Calculated properties

With transition-state theory on RPBE, we obtain for a lone Ru adatom on the Bi-alloyed Co(0001) surface, with Bi in 25% of top-layer sites (remark: not checked against measurements; the adatom is metastable, as it's lower once it enters or rearranges the surface; the added element's arrangement is assumed) a site-to-site jump frequency per path along the easiest direction at 25 °C of 1100 s⁻¹, a site-to-site jump frequency per path along the easiest direction at 100 °C of 81000 s⁻¹, a site-to-site jump frequency per path along the easiest direction at 250 °C of 1.1e+07 s⁻¹ and a site-to-site jump frequency per path along the easiest direction at 400 °C of 1.6e+08 s⁻¹.
Calculations on a single Co adatom on bare TiC(100) with transition-state theory on r²SCAN+rVV10 (remark: this method missed its lab check on barriers) yield a site-to-site jump frequency per path along the easiest direction at 25 °C of 4.7e+10 s⁻¹ and a site-to-site jump frequency per path along the easiest direction at 100 °C of 1.2e+11 s⁻¹.
With transition-state theory on r²SCAN+rVV10, we obtain for a single Au adatom on graphene (remark: this method missed its lab check on barriers; only a scale, as the barrier is under 3 kT) a site-to-site jump frequency per path along the easiest direction at 25 °C of 2e+11 s⁻¹, a site-to-site jump frequency per path along the easiest direction at 100 °C of 2.5e+11 s⁻¹, a site-to-site jump frequency per path along the easiest direction at 250 °C of 3.2e+11 s⁻¹ and a site-to-site jump frequency per path along the easiest direction at 400 °C of 3.7e+11 s⁻¹.
With transition-state theory on PBEsol, we obtain for one adsorbed Au atom on an Pd(111) substrate (remark: the same calculation in r2SCAN+rVV10 missed its lab check on barriers) a site-to-site jump frequency per path along the easiest direction at 25 °C of 6.3e+09 s⁻¹, a site-to-site jump frequency per path along the easiest direction at 100 °C of 1.8e+10 s⁻¹ and a site-to-site jump frequency per path along the easiest direction at 250 °C of 6.3e+10 s⁻¹.
With transition-state theory on r²SCAN+rVV10, we obtain for a single Ru adatom on 1 ML pseudomorphic Co/Rh(111) (remark: not checked against measurements; it's partly embedded in the top layer; functionals disagree on its spin; the added element's arrangement is assumed; the prefactor is assumed, and may be tenfold off; only a scale, as the barrier is under 3 kT) a site-to-site jump frequency per path along the easiest direction at 400 °C of 9.5e+11 s⁻¹.
With transition-state theory on RPBE with r²SCAN+rVV10's prefactor, we obtain for a single Mo adatom on 1 ML pseudomorphic Pt/Ir(111) (remark: not checked against measurements; functionals disagree on its spin; the added element's arrangement is assumed; only a scale, as the barrier is under 3 kT) a site-to-site jump frequency per path along the easiest direction at 400 °C of 1.6e+11 s⁻¹.
With transition-state theory on RPBE with PBEsol's prefactor, we obtain for Hf(0001) with a single Hf adatom (remark: the same calculation in r2SCAN+rVV10 missed its lab check on barriers; the slab's magnetism may be an artefact; only a scale, as the barrier is under 3 kT) a site-to-site jump frequency per path along the easiest direction at 25 °C of 7.5e+10 s⁻¹, a site-to-site jump frequency per path along the easiest direction at 100 °C of 1.3e+11 s⁻¹, a site-to-site jump frequency per path along the easiest direction at 250 °C of 2.3e+11 s⁻¹ and a site-to-site jump frequency per path along the easiest direction at 400 °C of 3.3e+11 s⁻¹.
With transition-state theory on PBEsol with r²SCAN+rVV10's prefactor, we obtain for a single Mg adatom on uncoated MgO(100) (remark: the same calculation in r2SCAN+rVV10 missed its lab check on barriers) a site-to-site jump frequency per path along the easiest direction at 25 °C of 8.9e+08 s⁻¹, a site-to-site jump frequency per path along the easiest direction at 100 °C of 6.9e+09 s⁻¹, a site-to-site jump frequency per path along the easiest direction at 250 °C of 7.2e+10 s⁻¹ and a site-to-site jump frequency per path along the easiest direction at 400 °C of 2.6e+11 s⁻¹.
With transition-state theory on rev-vdW-DF2, we obtain for one C adatom on a bare (001)-oriented surface of the tetragonal W2N polymorph with the β-Mo2N crystal structure (remark: the same calculation in r2SCAN+rVV10 missed its lab check on barriers; the adatom is metastable, as it's lower once it enters or rearranges the surface; the surface is metastable, as it has a lower form) a site-to-site jump frequency per path along the easiest direction at 25 °C of 1.2e-12 s⁻¹, a site-to-site jump frequency per path along the easiest direction at 100 °C of 1.2e-07 s⁻¹, a site-to-site jump frequency per path along the easiest direction at 250 °C of 0.058 s⁻¹ and a site-to-site jump frequency per path along the easiest direction at 400 °C of 82 s⁻¹.
Calculations on one adsorbed Au atom on an W(110) substrate with transition-state theory on RPBE with r²SCAN+rVV10's prefactor (remark: the same calculation in r2SCAN+rVV10 missed its lab check on barriers) yield a site-to-site jump frequency per path along the easiest direction at 25 °C of 6e+08 s⁻¹, a site-to-site jump frequency per path along the easiest direction at 100 °C of 2.6e+09 s⁻¹, a site-to-site jump frequency per path along the easiest direction at 250 °C of 1.4e+10 s⁻¹ and a site-to-site jump frequency per path along the easiest direction at 400 °C of 3.5e+10 s⁻¹.
With transition-state theory on r²SCAN+rVV10, we obtain for a single Mo adatom on Ta(110) with Pt in a quarter of its top layer (remark: not checked against measurements; the added element's arrangement is assumed) a site-to-site jump frequency per path along the easiest direction at 25 °C of 8.5e-13 s⁻¹, a site-to-site jump frequency per path along the easiest direction at 100 °C of 8.7e-08 s⁻¹, a site-to-site jump frequency per path along the easiest direction at 250 °C of 0.044 s⁻¹ and a site-to-site jump frequency per path along the easiest direction at 400 °C of 65 s⁻¹.
Calculations on a lone Ru adatom on the Mg-alloyed Cu(111) surface, with Mg in 25% of top-layer sites with transition-state theory on r²SCAN+rVV10 (remark: not checked against measurements; functionals disagree on its spin; the added element's arrangement is assumed) yield a site-to-site jump frequency per path along the easiest direction at 25 °C of 0.12 s⁻¹, a site-to-site jump frequency per path along the easiest direction at 100 °C of 62 s⁻¹, a site-to-site jump frequency per path along the easiest direction at 250 °C of 73000 s⁻¹ and a site-to-site jump frequency per path along the easiest direction at 400 °C of 3.7e+06 s⁻¹.
Calculations on a single Mo adatom on Ru(0001) under 3% of biaxial compression with transition-state theory on RPBE with r²SCAN+rVV10's prefactor (remark: not checked against measurements) yield a site-to-site jump frequency per path along the easiest direction at 25 °C of 4700 s⁻¹, a site-to-site jump frequency per path along the easiest direction at 100 °C of 280000 s⁻¹, a site-to-site jump frequency per path along the easiest direction at 250 °C of 2.9e+07 s⁻¹ and a site-to-site jump frequency per path along the easiest direction at 400 °C of 3.8e+08 s⁻¹.
Calculations on one Pt adatom on a bare (010)-oriented NiSi surface (Pnma cell with its shortest axis along b) with transition-state theory on rev-vdW-DF2 with r²SCAN+rVV10's prefactor (remark: the same calculation in r2SCAN+rVV10 missed its lab check on barriers; probably depends on the cell's size; the thin slab distorts; the surface is metastable, as it has a lower form) yield a site-to-site jump frequency per path along the easiest direction at 25 °C of 34 s⁻¹, a site-to-site jump frequency per path along the easiest direction at 100 °C of 5400 s⁻¹, a site-to-site jump frequency per path along the easiest direction at 250 °C of 1.7e+06 s⁻¹ and a site-to-site jump frequency per path along the easiest direction at 400 °C of 4.2e+07 s⁻¹.
Calculations on a single Cu adatom on TiN(111), with a full layer of O in the places of the next N, and H on one O in three with transition-state theory on r²SCAN+rVV10 (remark: this method missed its lab check on barriers; the adatom is only metastable, as it can react with the surface; an idealized termination; only a scale, as the barrier is under 3 kT) yield a site-to-site jump frequency per path along the easiest direction at 250 °C of 4e+11 s⁻¹ and a site-to-site jump frequency per path along the easiest direction at 400 °C of 7.8e+11 s⁻¹.
Calculations on a single Ag adatom on Pt(111) with transition-state theory on PBEsol with r²SCAN+rVV10's prefactor (remark: the same calculation in r2SCAN+rVV10 missed its lab check on barriers) yield a site-to-site jump frequency per path along the easiest direction at 25 °C of 9.1e+09 s⁻¹ and a site-to-site jump frequency per path along the easiest direction at 100 °C of 2.6e+10 s⁻¹.
Calculations on one adsorbed Ta atom on an Ni(111) substrate with transition-state theory on r²SCAN+rVV10 with RPBE's prefactor (remark: this method missed its lab check on barriers; only a scale, as the barrier is under 3 kT) yield a site-to-site jump frequency per path along the easiest direction at 250 °C of 1.2e+11 s⁻¹ and a site-to-site jump frequency per path along the easiest direction at 400 °C of 2.3e+11 s⁻¹.
With transition-state theory on r²SCAN+rVV10, we obtain for a single Ir adatom on bare CoSi2(111), ending in a Si-Co-Si trilayer (remark: this method missed its lab check on barriers) a site-to-site jump frequency per path along the easiest direction at 25 °C of 2.1e-28 s⁻¹, a site-to-site jump frequency per path along the easiest direction at 100 °C of 2.8e-20 s⁻¹, a site-to-site jump frequency per path along the easiest direction at 250 °C of 5e-11 s⁻¹ and a site-to-site jump frequency per path along the easiest direction at 400 °C of 6.7e-06 s⁻¹.
With transition-state theory on rev-vdW-DF2 with r²SCAN+rVV10's prefactor, we obtain for a single Ru adatom on bare NiAl(110) (remark: the same calculation in r2SCAN+rVV10 missed its lab check on barriers) a site-to-site jump frequency per path along the easiest direction at 25 °C of 520 s⁻¹, a site-to-site jump frequency per path along the easiest direction at 100 °C of 48000 s⁻¹, a site-to-site jump frequency per path along the easiest direction at 250 °C of 8.6e+06 s⁻¹ and a site-to-site jump frequency per path along the easiest direction at 400 °C of 1.5e+08 s⁻¹.
Calculations on a lone Cu adatom on the Ir-alloyed Mo(110) surface, with Ir in 25% of top-layer sites with transition-state theory on RPBE with r²SCAN+rVV10's prefactor (remark: not checked against measurements; the added element's arrangement is assumed) yield a site-to-site jump frequency per path along the easiest direction at 25 °C of 3.6e+06 s⁻¹, a site-to-site jump frequency per path along the easiest direction at 100 °C of 5.2e+07 s⁻¹, a site-to-site jump frequency per path along the easiest direction at 250 °C of 1.1e+09 s⁻¹ and a site-to-site jump frequency per path along the easiest direction at 400 °C of 6e+09 s⁻¹.
Calculations on one adsorbed Ta atom on an Ti(0001) substrate with transition-state theory on r²SCAN+rVV10 with PBEsol's prefactor (remark: this method missed its lab check on barriers; the saddle is unconfirmed; only a scale, as the barrier is under 3 kT) yield a site-to-site jump frequency per path along the easiest direction at 25 °C of 5.1e+11 s⁻¹, a site-to-site jump frequency per path along the easiest direction at 100 °C of 6.1e+11 s⁻¹, a site-to-site jump frequency per path along the easiest direction at 250 °C of 7.6e+11 s⁻¹ and a site-to-site jump frequency per path along the easiest direction at 400 °C of 8.5e+11 s⁻¹.
With transition-state theory on rev-vdW-DF2 with r²SCAN+rVV10's prefactor, we obtain for a single Pt adatom on bare AlN(10-10) (remark: the same calculation in r2SCAN+rVV10 missed its lab check on barriers) a site-to-site jump frequency per path along the easiest direction at 25 °C of 1.5 s⁻¹, a site-to-site jump frequency per path along the easiest direction at 100 °C of 440 s⁻¹, a site-to-site jump frequency per path along the easiest direction at 250 °C of 280000 s⁻¹ and a site-to-site jump frequency per path along the easiest direction at 400 °C of 9.8e+06 s⁻¹.
With transition-state theory on r²SCAN+rVV10 with rev-vdW-DF2's prefactor, we obtain for a lone Nb atom on otherwise adsorbate-free θ-TaN(0001) with Ta as the outermost layer (remark: this method missed its lab check on barriers; the program warned about an electronic state; the slab's magnetism may be an artefact) a site-to-site jump frequency per path along the easiest direction at 25 °C of 2.6e+09 s⁻¹, a site-to-site jump frequency per path along the easiest direction at 100 °C of 9.6e+09 s⁻¹ and a site-to-site jump frequency per path along the easiest direction at 250 °C of 4.2e+10 s⁻¹.
Calculations on a single Rh adatom on bare RuAl(110) with transition-state theory on r²SCAN+rVV10 with rev-vdW-DF2's prefactor (remark: this method missed its lab check on barriers; the program warned about an electronic state; the slab's magnetism may be an artefact) yield a site-to-site jump frequency per path along the easiest direction at 25 °C of 400 s⁻¹, a site-to-site jump frequency per path along the easiest direction at 100 °C of 31000 s⁻¹, a site-to-site jump frequency per path along the easiest direction at 250 °C of 4.5e+06 s⁻¹ and a site-to-site jump frequency per path along the easiest direction at 400 °C of 7.1e+07 s⁻¹.